Simulation summary

[PBEsol] MgZrAu2Si2 in P-6m2, #187: volume = 17.2 Å^3/atom
[r2SCAN+SOC] ZrNbW2Ge2 in P4mm, #99: volume = 17.1 Å^3/atom
[PBEsol] Na3H2At in I4/mmm, #139: volume = 20.7 Å^3/atom
[GFN1-xTB (tight binding)] InAl2P3 in Imm2, #44, at 2 GPa: volume = 22.4 Å^3/atom